Formula  Symmetry  Functional  Result
SrMg2CuGa  I4mm  PBEsol  heat of formation -0.19 eV atom⁻¹
CsIn2NbTe4  I-42m  r2SCAN  relative permittivity ε$_r$ (electronic contribution, averaged over directions) 8.169; static refractive index n(0) averaged over directions 2.858
Ta$_4$Al$_2$CN  P-3m1  PET-OMat-S (machine-learned potential)  compression modulus 183 GPa
Cs3RbAg2P2  Pm  r2SCAN+D4+SOC  directional harmonic mean hole mass ⟨1/m$_h$*⟩⁻¹ 1.353 m₀